Calculated properties

With LDA, we obtain for RuAl2 (space group I4/mmm) an enthalpy of formation of -0.69 eV per atom.

With mBEEF, we obtain for trigonal ordered Hf0.5Ti1.5C (space group P-3m1) (remark: doubtful: it includes the strain energy of another functional's geometry) an enthalpy of formation of -0.67 eV per atom.

With PET-OMAD-S (machine-learned potential), we obtain for Y4AgZn (space group P4/mmm) an enthalpy of formation of -0.22 eV per atom.

With r2SCAN, we obtain for rhombohedral SrIrZn2 (space group R-3m) an enthalpy of formation of -0.35 eV per atom.

With PBEsol, we obtain for hexagonal Y3MnAl3Ge2 (space group P-62m) an enthalpy of formation of -0.68 eV per atom.

With vdW-DF3-opt1, we obtain for rhombohedral CdZn3Se2Te2 (space group R3m) (remark: doubtful: it includes the strain energy of another functional's geometry) an enthalpy of formation of -0.49 eV per atom.

With HSE06, we obtain for monoclinic InNbO4 (space group P2/c) an enthalpy of formation of -2.39 eV per atom.

Calculations on rhombohedral LaFeAl2O6 (space group R3) with MS-B86bl (remark: not the ground state; doubtful: it includes the strain energy of another functional's geometry) yield an enthalpy of formation of -2.56 eV per atom.

With MS0, we obtain for tetragonal AuAg4 (space group I4/mmm) (remark: doubtful: it includes the strain energy of another functional's geometry) an enthalpy of formation of -0.03 eV per atom.

Calculations on orthorhombic Hf2Ir2CoNiAlGa (space group I212121) with TM (remark: doubtful: it includes the strain energy of another functional's geometry) yield an enthalpy of formation of -0.74 eV per atom.

With r²SCAN+SOC, we obtain for Y4SiSe3 (space group I4/mmm) (remark: doubtful: it includes the strain energy of another functional's geometry) an enthalpy of formation of -1.85 eV per atom.

Calculations on monoclinic SrCaCo4Ga3B (space group C2) with HSE06 (remark: doubtful: it includes the strain energy of another functional's geometry) yield an enthalpy of formation of 0.02 eV per atom.

Calculations on monoclinic Nb2Sn2TeS5Se2 (space group Cm) with r²SCAN+rVV10 yield an enthalpy of formation of -0.72 eV per atom.

Calculations on monoclinic Au4Cu5Zn (space group C2/m) with r²SCAN+SOC (remark: doubtful: it includes the strain energy of another functional's geometry) yield an enthalpy of formation of -0.09 eV per atom.

With MACE-MPA-0 (machine-learned potential), we obtain for La4Se3S5 (space group P1) an enthalpy of formation of -1.82 eV per atom.

Calculations on rhombohedral Fe4Co3 (space group R-3m) with PET-OMat-S (machine-learned potential) yield an enthalpy of formation of -0.05 eV per atom.

With PBEsol+D3(BJ), we obtain for trigonal K2SiH6 (remark: doubtful: it includes the strain energy of another functional's geometry) an enthalpy of formation of -0.24 eV per atom.

Calculations on hexagonal YZn3N3 (space group P63/mmc) with PBEsol yield an enthalpy of formation of -0.55 eV per atom.

With SCAN, we obtain for cubic SrPb3O4 (space group Pm-3m) an enthalpy of formation of -1.53 eV per atom.

With r2SCAN, we obtain for CuSn2GaO4 (space group C2/m) an enthalpy of formation of -1.35 eV per atom.

Calculations on tetragonal Mg2AgAlS4 (space group I-42m) with HSE06 yield an enthalpy of formation of -1.25 eV per atom.

With MACE-MPA-0+D3(BJ) (machine-learned potential), we obtain for Hg2SnGeAs4 (space group I-4) an enthalpy of formation of 0.07 eV per atom.

With SevenNet-0 (machine-learned potential), we obtain for tetragonal W4Mn (space group I4/m) an enthalpy of formation of -0.12 eV per atom.

With PBEsol, we obtain for CrRh2 (space group Cmcm) an enthalpy of formation of -0.12 eV per atom.